Computed values

crystal, space group, system, theory, remark, result
isolated W atom adsorbed on Ir(111) covered by two pseudomorphic Ru overlayers, -, -, r2SCAN+rVV10, this method missed its lab check on metal adatoms; the program warned about an electronic state; the added element's arrangement is assumed, adsorption energy referenced to the isolated gas-phase atom (negative if bound) -6.830 eV
pristine Al(110) after an uptake of 8.9 O atoms nm⁻², -, "recoil ejection of O from the surface, 11.0 eV O recoil perpendicular to and away from the surface, outermost site, 2 O–Al surface bonds, cell area 0.90 nm², 0 K, one run", r2SCAN molecular dynamics, -, potential energy gained by the system at time 60.84 fs 9.15 eV; potential energy gained by the system at time 79.02 fs 9.18 eV
PdCu3, Pm-3m, "(100) cleavage, L1₂ structure, asymmetric cut across a 1.84 Å interlayer gap, only Cu outermost on one side, Cu and Pd on the other", r2SCAN+rVV10 on r2SCAN geometries, not checked against measurements, "relaxed cleavage energy (sum over both faces, 1×1 cell) 4.09 J/m^2; sum of the unrelaxed surface energies of the two cleavage faces (γ_1 + γ_2) 4.15 J/m^2; peak cohesive stress in unrelaxed cleavage, approximated by the stress at r2SCAN's peak-stress opening 25.4 GPa"
"HfO2(001) (monoclinic, hydroxylated, bridging OH at 7.6 nm⁻²)", -, "N atom (in C8H26N4Zr; bonded to H, 2 C and Zr; donating an H bond to O; one of 2 alike) of reacted Zr(NMe2)4 (turned into C8H26N4Zr (with H2 from the slab, on O)), surface concentration Γ = 0.95 nm⁻²", HSE06 ΔSCF on r2SCAN+rVV10 geometries, "its lab check passed, but had no case like this; other products may be lower", binding energy E_b of the nitrogen 1s level with respect to the vacuum level of the surface without adsorbates (calibrated to one measured line) 404.66 eV